With r2SCAN, we obtain for monoclinic Sr6IrRhC6P4N2 in Pm a formation energy per atom of -0.50 eV per atom.
With r2SCAN, we obtain for triclinic Al3InGa6P10 in P1 a formation energy per atom of -0.57 eV per atom.